DFT results

| Compound | Space group | Functional | Surface energy [J/m2] |
|---|---|---|---|
| Ag3Au3In(10-10) slab | No. 176 | r²SCAN | 0.86 |